When the Ti-H pair (Ti_Hf–H_i) in polar orthorhombic HfO2 (space group #29) (charge 0, spin 1/2, about C1 symmetry, nucleus: O with 1 H at 0.97 Å, 1 Ti at 2.15 Å and 2 Hf at 2.25 to 2.29 Å, 2.15 Å from the atom with the most spin) is calculated with r2SCAN on HSE06 geometries (remark: the electron may be partly the host's own), the quadrupolar coupling constant χ of oxygen-17 is -6.23 MHz and the spin density integrated over the atom's Voronoi cell is 0.009 electrons.

When the N-N pair (NO–NO) in anatase TiO2 (space group #141) (charge +1, spin 1/2, about Cs symmetry, nucleus: O with 3 Ti at 1.84 to 1.95 Å, 2.63 Å from the atom with the most spin) is calculated with r2SCAN on HSE06 geometries (remark: this charge is never the stable one), the quadrupolar coupling constant χ of oxygen-17 is -0.83 MHz and the spin density integrated over the atom's Voronoi cell is 0.007 electrons.

We ran r2SCAN on HSE06 geometries on the C-Si pair (CO–SiZr) in monoclinic ZrO2 (charge +1, spin 1/2, on the O site with 4 Zr at a mean 2.21 Å, about C1 symmetry, nucleus: O with 1 C at 1.43 Å and 3 Zr at 2.14 to 2.41 Å, 1.43 Å from the atom with the most spin) (remark: this charge is never the stable one) and found that its quadrupolar coupling constant χ of oxygen-17 is -7.15 MHz and its spin density integrated over the atom's Voronoi cell is 0.113 electrons.

When the Hf-Li pair (Hf_Si–Li_i) in quartz (SiO2) (space group #154) (charge 0, spin 1/2, about C2 symmetry, nucleus: O with 2 Si at 1.61 Å, 3.43 Å from the atom with the most spin, mean of 2 alike) is calculated with r2SCAN on HSE06 geometries (remark: this charge is never the stable one), the quadrupolar coupling constant χ of oxygen-17 is -5.31 MHz and the spin density integrated over the atom's Voronoi cell is 0.034 electrons.

When Ti-site Cr (CrTi) in antiferrodistortive SrTiO3 (charge 0, spin 1, about C1 symmetry, nucleus: O with 1 Cr at 1.81 Å, 1 Ti at 2.12 Å and 2 Sr at 2.63 to 2.67 Å, 1.81 Å from the atom with the most spin) is calculated with DD-PBE0 on HSE06 geometries (remark: some of the distortion may be the host's own; the sign means little, as η is near 1), the quadrupolar coupling constant χ of oxygen-17 is 3.20 MHz.

We ran r2SCAN on HSE06 geometries on Al on Hf's site next to Al on Zr's site in HfZrO4 (space group Pc) (polar orthorhombic phase, Hf and Zr in alternate (001) planes, charge -1, spin 1/2, about C1 symmetry, nucleus: O with 2 Hf at 2.00 to 2.19 Å and 1 Zr at 2.14 Å, 2.69 Å from the atom with the most spin) (remark: this charge is never the stable one) and found that its quadrupolar coupling constant χ of oxygen-17 is 1.70 MHz and its spin density integrated over the atom's Voronoi cell is 0.062 electrons.

We ran r2SCAN on HSE06 geometries on Mg on Al's site next to interstitial H in theta-Al2O3 (space group C2/m) (charge +1, spin 1/2, on the Al site with 6 O at a mean 1.93 Å, about C1 symmetry, nucleus: O with 3 Al at 1.76 to 1.90 Å, 2.94 Å from the atom with the most spin) (remark: HSE06, which gave the structure, may spread the hole too far) and found that its quadrupolar coupling constant χ of oxygen-17 is 1.83 MHz and its spin density integrated over the atom's Voronoi cell is 0.062 electrons.

When the F-vacancy pair (FO–VO) in zircon-type HfSiO4 (charge -2, spin 1/2, about Cs symmetry, nucleus: O with 1 Si at 1.64 Å and 2 Hf at 2.05 to 2.32 Å, 2.32 Å from the atom with the most spin, mean of 2 alike) is calculated with r2SCAN on HSE06 geometries, the quadrupolar coupling constant χ of oxygen-17 is -3.21 MHz and the spin density integrated over the atom's Voronoi cell is 0.025 electrons.

When Y on Zr's site next to interstitial H in ZrSiO4 (space group I41/amd) (charge -1, spin 1/2, about C1 symmetry, nucleus: O with 1 Si at 1.61 Å and 2 Zr at 2.16 to 2.20 Å, 2.16 Å from the atom with the most spin) is calculated with hybrid DFT (HSE06) (remark: this charge is never the stable one; the sign means little, as η is near 1), the quadrupolar coupling constant χ of oxygen-17 is -2.77 MHz and the ηQ is 0.93.